Simulation summary

With r2SCAN on HSE06 geometries, we obtain for a La_Hf-Y_Hf pair in HZO in Pc (polar orthorhombic phase, Hf and Zr in alternate (001) planes, charge -1, spin 1/2, about C1 symmetry, nucleus: Y with 8 O at 2.15 to 2.94 Å, part of the defect, 2.22 Å from the atom with the most spin) (remark: this charge is never the stable one; the isotropic part lacks core polarization) an isotropic ⁸⁹Y hyperfine coupling a of 6.35 MHz and an axial ⁸⁹Y hyperfine coupling b (A∥ = a + 2b) of -0.50 MHz.
With HSE06-D3(BJ)//r2SCAN+rVV10 with a CCSD(T) cluster correction, we obtain for the etch step (*O)SiF3 + ClF3(g) → *OClF2 + SiF4(g) (ClF3 breaking the last Si-O back bond; once the site has reacted with 2 HF) on low-cristobalite SiO2(101) surface with 4.9 F per 100 Å² (supercell cross-section 1.63 nm²) (remark: not checked against measurements; a better way to the gas may need less; other bonds change too) a desorption energy of the gaseous product of 0.24 eV.
With r2SCAN, we obtain for an Al_Sn-N_O pair in cassiterite (stannic oxide) (charge +4, C1 symmetry, atom: the defect's N, with 2 O as neighbours) (remark: the defect has a further local mode, which wasn't calculated) an on-site force constant (stiffest axis, with all other atoms held) of 49.5 eV/Å², an on-site force constant (middle axis, with all other atoms held) of 46.2 eV/Å² and an on-site force constant (softest axis, with all other atoms held) of 6.47 eV/Å².
With r2SCAN, we obtain for a Zn atom (bonded to 4 O at 1.90 to 2.00 Å) in amorphous InGaZnO_x (In/Ga/Zn molar ratio 1/1/4) (no defects, quench #5) (remark: such values missed their lab check; a learned potential made the glass; the sign means little, as η is near 1) a quadrupole coupling C_Q of ⁶⁷Zn of -17.1 MHz and a field-gradient asymmetry η of 0.98.
Calculations on a Hf_Al-V_O pair in α-aluminium oxide in R-3c (charge -2, spin 1/2, about C1 symmetry, nucleus: O with 3 Al at 1.83 to 1.99 Å and 1 Hf at 2.11 Å, 2.11 Å from the atom with the most spin) with r2SCAN on HSE06 geometries yield a quadrupole coupling eQVzz/h of ¹⁷O of 2.94 MHz and a net spin on the atom (in its Voronoi cell) of 0.070 electrons.
Calculations on a vacancy of La in rhombohedral LaAlO3 in R-3c (net spin 4 μB at charge +1 and 3 μB at charge 0) with DD-r2SCAN + one-dimensional multiphonon theory with HSE06 coupling (remark: the spin is unsure; a real capture probably passes through an excited state; the carrier changes its orbital on the way; from an extrapolated curve; such values missed their lab check badly, and real capture can be far faster) yield a direct multiphonon capture cross-section at 300 K (hole capture at charge 0) of 1.9e-15 cm².
With HSE06, we obtain for an added Cl atom (bonded to 2 Si at 2.12 to 2.20 Å with an angle of 102°; 1.9 Å into the amorphous SiO2 from the interface) at an N vacancy with added Cl (charge +2; 1.9 Å into the amorphous SiO2 from the interface) in a stack of SiO2-on-Si3N4 structure (remark: one small model of the interface; atoms move off their sites) an intrinsic-atomic-orbital (IAO) charge of Cl (ground state) of -0.09 e.
With PBEsol on HSE06 geometries, we obtain for a Ru_Si center in beta-silicon carbide (3C polytype, charge +1, spin 1/2, about D2d symmetry, nucleus: Ru with 4 C at 1.96 Å, part of the defect and with the most spin) (remark: transition-metal guests' couplings missed their lab check; the orbital term is left out, and may be large) an isotropic ¹⁰¹Ru hyperfine coupling a of 26.0 MHz and an axial ¹⁰¹Ru hyperfine coupling b (A∥ = a + 2b) of -21.0 MHz.
With r2SCAN, we obtain for the Mg-Mg pair (Mg on Cu's site) in Cu in Fm-3m (108-site supercell) (remark: this method missed its lab check on indium's pairs in Cu and Ag) a binding energy (of the most stable configuration found, positive if they attract) of 0.038 eV.
Calculations on an oxygen vacancy near the a-Al2O3/β-Ga2O3(-201) interface (3.1 Å deep in a-Al2O3, measured from interface 1) with HSE06 (remark: one site in one model; one charge is only metastable; this method missed its lab check) yield a transition level above valence band of β-Ga2O3 (+1/0) of 4.30 eV.
Calculations on Si3H8 adsorbed on Si-terminated NiSi2(111) precovered with 15.6 Ni per nm² (cell cross-section 1.15 nm^2) with rev-vdW-DF2 (remark: this method missed its lab check on clean surfaces; an adsorbate has partly split; it may split as it lands; it binds differently on the clean surface) yield a change in adsorption energy from the clean surface (positive if weaker) of -2.77 eV.
Calculations on the gas-phase oxidative addition Rh(CH2CHCH2)(CO) + N2H4 → Rh(CH2CHCH2)(NH2)2(CO) with r2SCAN-D4//ωB97X-D3(BJ) (remark: the same calculation in ωB97M-V missed its lab check on transition metals' reaction enthalpies; a species has a lower, rearranged form) yield a reaction enthalpy at 298 K of -146.6 kJ/mol.
With HISS, we obtain for O vacancy with added H near the amorphous La2O3/amorphous SiO2 interface (3.1 Å deep in a-La2O3, measured from interface 1) (remark: one site in one model; the passivant doesn't stay bonded at the defect; includes a wider rearrangement of the stack; the same calculation in HSE06 missed its lab check) a transition level above valence band of amorphous La2O3 (+3/+1) of 3.52 eV.
Calculations on a Zn atom (bonded to 4 O; 3.10 Å from the defect) at an O vacancy holding one H (charge -1; as H on metal; the missing O was bonded to 1 In and 2 Zn; nearest metals Zn at 1.9 Å, Zn at 2.0 Å, In at 2.4 Å, In at 2.7 Å and Zn at 2.8 Å) in amorphous In-Ga-Zn oxide (In:Ga:Zn = 5:1:6) with r2SCAN (remark: such values missed their lab check; a learned potential made the glass; metals trap two of the electrons, and in HSE06 such forms are almost never as stable as charge +1) yield a quadrupole coupling C_Q of ⁶⁷Zn of 31.7 MHz and a field-gradient asymmetry η of 0.57.
With r2SCAN on r2SCAN+rVV10 geometries, we obtain for the reaction Si-O + HCl → Si-Cl + H-O of one molecule with one Si-O bond in B- and P-doped silica glass with B:P:Si = 3:2:14 (simulated as Si28B6P4O75) (single 1.62 Å bond picked for low TS energy, attacked Si 4-fold coordinated by O, leaving O 2-fold coordinated by Si, bond angle at that O 137°) (remark: barely checked against measurements; the glass is a bond-switching model; probably about 0.2 eV too low, to judge by coupled cluster on molecules; a higher saddle may lie on the way) a transition-state energy (relative to the free gas and the empty glass) of 1.03 eV and an activation barrier (from the molecule's lowest state beside the bond) of 1.36 eV.
With rev-vdW-DF2, we obtain for 1,3-cyclohexadiene on PF3-precovered Rh(111), 3.0 PF3 per nm² (1.01 nm² cell, chd: 1,3-cyclohexadiene) a net Bader charge on the adsorbate of 0.01 e, a work function change on adsorption of -0.62 eV and a highest harmonic wavenumber of the adsorbate of 3077 cm-1.
With r2SCAN+rVV10 on rev-vdW-DF2 geometries, we obtain for an ordered monolayer of the thiol C2H6S (R-SH → RS* + ½ H2, R = ethyl) on pristine (111) facet of Al (packing density 4.84 molecules/nm², 1 per supercell) (remark: not checked against measurements) a work function of the uncoated surface of 4.20 eV.
Calculations on an Al_Sc-Zr_Sc pair in cubic scandium(III) oxide in Ia-3 (charge +1, on the Sc site with 6 O at 2.12 Å and the Sc site with 6 O at 2.08 to 2.16 Å, atom: Al with 6 O at 1.94 to 2.01 Å, part of the defect) with PBEsol ΔSCF on r2SCAN geometries (remark: such values missed their lab check, which had only other elements) yield a core-level Al 2p binding-energy shift (relative to Al on Sc's site at charge 0) of 0.23 eV.
With r2SCAN+rVV10, we obtain for the reaction Al-O + HCl → Al-Cl + H-O of one molecule with one Al-O bond in amorphous Al3O3N network (at one 1.76 Å bond picked as typical, with the attacked Al bonded to 2 O and 2 N, and the leaving O to 3 Al at angles of 93° and 137° to the bond, at the transition state) (remark: a learned potential made the glass; other bonds change too; the attacked bond doesn't fully break) a Bader charge of the attacked Al of 2.44 e, a Bader charge of the leaving O of -1.62 e, a Bader charge of the molecule's Cl of -0.54 e and a Bader charge of the transferred H of 0.39 e.
With RPBE, we obtain for N diffusion along the coincidence interface of Rh(111) with TiN(001) (lattices matched 16:11 by surface cells, in-plane rotation 4.3°, TiN lattice strained to fit by 2.4% and -0.8%) (remark: the same calculation in r2SCAN missed its lab check; an idealized interface) an activation energy including any defect formation (along [-101]) of 1.10 eV, an activation energy including any defect formation (along [1-21]) of 1.10 eV, an activation energy in the easiest direction minus the bulk's of -0.03 eV and an activation energy in the easiest direction minus the bulk's, plus the segregation energy of -1.18 eV.
Calculations on Pt_W substitutional defect in amorphous Ta40W35Si25 (site-averaged) with r2SCAN (remark: not checked against measurements; a learned potential made the glass; only 2 sites gave a value) yield a substitution energy (against bulk Pt and bulk W) of -1.18 eV.
Calculations on the reaction Ir(Me-amd)(CO)2* → Ir(CO)2* + Me-amd* on Ir(111) precovered with 7.4 Si per nm² (1.61 nm² cell, Me-amd: N,N'-dimethylacetamidinate) with harmonic transition-state theory on rev-vdW-DF2 (remark: this method missed its lab check on clean surfaces' barriers; the barrier may be far too high, as the path may not begin at the reactant's lowest pose; the path may rise further; only an estimate, as no saddle converged; may be too fast, as any rise to the separated fragments isn't counted) yield a log10 of the reaction probability per collision from the gas (300 °C) of 0.0.
Calculations on Ga- and P-codoped o-Hf0.5Zr0.5O2 (Pca2₁), Ga at 6.25% and P at 6.25% of the cation sublattice (zero stress, single Hf14Zr14Ga2P2O64 SQS, homogeneous polarization switching via the tetragonal phase) with HSE06 on r2SCAN+rVV10 geometries (remark: not checked against measurements; the tetragonal structure is distorted; the reversed state isn't stable) yield a barrier to reach the tetragonal phase of 39.0 meV per formula unit.
With r2SCAN on HSE06 geometries, we obtain for a Sn_Hf-Sn_Hf pair in m-hafnium dioxide (charge +1, spin 1/2, about C1 symmetry, nucleus: O with 3 Hf at 2.03 to 2.16 Å, 2.83 Å from the atom with the most spin) a quadrupole coupling eQVzz/h of ¹⁷O of -1.20 MHz and a net spin on the atom (in its Voronoi cell) of 0.059 electrons.